Calculated properties

| Formula | Case | Functional | Remark | Initial-state O 1s core-level binding energy shift relative to the O average in the defect-free film [eV] | O 1s binding energy shift without final-state effects, relative to the same atom in the absence of the defect [eV] |
|---|---|---|---|---|---|
| amorphous Ga₂O₃ | O atom (of a hydroxyl; neighbours Ga at 1.87 Å (which has 4 O), Ga at 1.98 Å (5 O); H at 0.983 Å; 0.98 Å from the defect) at interstitial H (charge +1; as a hydroxyl; nearest metals Ga at 2.4 Å, Ga at 2.5 Å, Ga at 2.8 Å, Ga at 3.0 Å and Ga at 3.1 Å) | r2SCAN meta-GGA | not checked against measurements; a learned potential made the glass; includes a lasting rearrangement of the glass; without the cell's charged background, about 0.2 eV higher per unit of positive charge; with the core hole its sign may differ | 0.55 | 0.10 |
| amorphous indium-zinc oxide (2:1 In:Zn) | O atom (bonded to 3 In and 1 Zn; 3.71 Å from the defect) at interstitial H (charge +1; as a hydroxyl; nearest metals Zn at 2.3 Å, Zn at 2.4 Å, In at 2.7 Å, Zn at 2.9 Å and In at 2.9 Å) | r2SCAN meta-GGA | not checked against measurements; a learned potential made the glass; without the cell's charged background, about 0.2 eV higher per unit of positive charge; with the core hole its sign may differ | 0.33 | 0.16 |
| amorphous In-Ga-Zn-O (In:Ga:Zn = 1:4:1) | O atom (bonded to 1 In, 1 Ga and 2 Zn; 3.33 Å from the defect) at an O vacancy (charge 0; the missing O was bonded to 1 In, 1 Ga and 1 Zn; nearest metals In at 2.3 Å, Zn at 2.3 Å, Ga at 2.6 Å, Ga at 2.6 Å and Zn at 3.2 Å) | r2SCAN meta-GGA | not checked against measurements; a learned potential made the glass; it may ionize in a larger cell; includes a lasting rearrangement of the glass; with the core hole its sign may differ | -0.22 | -0.21 |
| amorphous gallium-zinc oxide (2:1 Ga:Zn) | O atom (bonded to 3 Ga; 3.21 Å from the defect) at interstitial H (charge -1; as a hydroxyl; nearest metals Ga at 2.4 Å, Ga at 2.4 Å, Ga at 2.7 Å, Zn at 2.8 Å and Ga at 3.1 Å) | r2SCAN meta-GGA | not checked against measurements; a learned potential made the glass; metals trap two of the electrons; includes a lasting rearrangement of the glass; without the cell's charged background, about 0.2 eV higher per unit of positive charge; with the core hole its sign may differ | 0.16 | -0.25 |
| amorphous In-Ga oxide (In:Ga = 1:5) | O atom (bonded to 3 Ga; 3.02 Å from the defect) at an O vacancy (charge 0; the missing O was bonded to 3 Ga; nearest metals Ga at 1.5 Å, Ga at 1.6 Å, Ga at 2.1 Å, Ga at 3.3 Å and Ga at 3.4 Å) | r2SCAN meta-GGA | not checked against measurements; a learned potential made the glass; with the core hole its sign may differ | 0.40 | -0.19 |
| amorphous In-Ga-Zn oxide (In:Ga:Zn = 1:1:2) | O atom (bonded to 1 In and 2 Zn; 3.88 Å from the defect) at an O vacancy with one H 3.4 Å away (charge -1; as H on metal; the missing O was bonded to 1 Ga and 3 Zn; the metals nearest to the vacant site are Zn at 1.5 Å, Ga at 1.6 Å, Zn at 2.8 Å, Zn at 3.3 Å and Zn at 3.4 Å) | r2SCAN meta-GGA | not checked against measurements; a learned potential made the glass; metals trap two of the electrons, and in HSE06 such forms are almost never as stable as charge +1; without the cell's charged background, about 0.2 eV higher per unit of positive charge; with the core hole its sign may differ | -0.56 | -0.31 |
| amorphous indium-gallium oxide (1:2 In:Ga) | O atom (bonded to 1 In and 2 Ga; to 2 In and 1 Ga without the defect; 3.18 Å from the defect) at an O vacancy with one H 4.3 Å away (charge +1; as H on metal; the missing O was bonded to 1 In and 2 Ga; the metals nearest to the vacant site are Ga at 1.9 Å, In at 2.0 Å, Ga at 2.3 Å, In at 2.9 Å and Ga at 3.5 Å) | r2SCAN meta-GGA | not checked against measurements; a learned potential made the glass; without the cell's charged background, about 0.2 eV higher per unit of positive charge; with the core hole its sign may differ | 0.81 | 0.95 |
| amorphous gallium-zinc oxide (1:1 Ga:Zn) | O atom (bonded to 2 Ga and 2 Zn; to 2 Ga and 1 Zn without the defect; 2.05 Å from the defect) at an O vacancy (charge +2; the missing O was bonded to 2 Ga and 1 Zn; nearest metals Ga at 1.7 Å, Ga at 2.0 Å, Zn at 2.3 Å, Ga at 2.6 Å and Ga at 2.7 Å) | r2SCAN meta-GGA | not checked against measurements; a learned potential made the glass; without the cell's charged background, about 0.2 eV higher per unit of positive charge; with the core hole its sign may differ | 0.91 | 0.69 |
| amorphous In-Ga-Zn-O (In:Ga:Zn = 5:1:6) | O atom (bonded to 4 Zn; 3.46 Å from the defect) at an O vacancy (charge 0; the missing O was bonded to 1 In and 2 Zn; nearest metals In at 1.3 Å, Zn at 1.7 Å, Zn at 2.7 Å, Zn at 2.8 Å and Zn at 3.2 Å) | r2SCAN meta-GGA | not checked against measurements; a learned potential made the glass; includes a lasting rearrangement of the glass; with the core hole its sign may differ | -0.09 | -0.16 |
| amorphous gallium-zinc oxide (1:5 Ga:Zn) | O atom (bonded to 2 Ga and 1 Zn; 2.88 Å from the defect) at an O vacancy holding one H (charge +1; as H on metal; the missing O was bonded to 2 Ga and 1 Zn; nearest metals Ga at 1.9 Å, Ga at 2.0 Å, Zn at 2.6 Å, Zn at 3.0 Å and Zn at 3.4 Å) | r2SCAN meta-GGA | not checked against measurements; a learned potential made the glass; without the cell's charged background, about 0.2 eV higher per unit of positive charge; with the core hole its sign may differ | 0.43 | 0.30 |
| amorphous In-Ga-Zn oxide (In:Ga:Zn = 5:1:3) | O atom (of a hydroxyl; neighbours Zn at 2.20 Å (which has 5 O), In at 2.25 Å (6 O), In at 2.32 Å (5 O), In at 2.46 Å (6 O); H at 0.975 Å; 0.98 Å from the defect) at interstitial H (charge +1; as a hydroxyl; nearest metals Zn at 2.6 Å, In at 2.6 Å, In at 2.7 Å, In at 2.7 Å and In at 2.8 Å) | r2SCAN meta-GGA | not checked against measurements; a learned potential made the glass; without the cell's charged background, about 0.2 eV higher per unit of positive charge; with the core hole its sign may differ | 0.92 | 1.39 |
| amorphous In-Zn oxide (In:Zn = 5:1) | O atom (bonded to 4 In; 2.22 Å from the defect) at interstitial H (charge -1; as H on metal; nearest metals In at 1.8 Å, In at 1.9 Å, In at 2.1 Å, Zn at 3.1 Å and In at 3.4 Å) | r2SCAN meta-GGA | not checked against measurements; a learned potential made the glass; the structure isn't a minimum in HSE06; usually not the lowest form at this charge; without the cell's charged background, about 0.2 eV higher per unit of positive charge; with the core hole its sign may differ | -0.07 | -0.36 |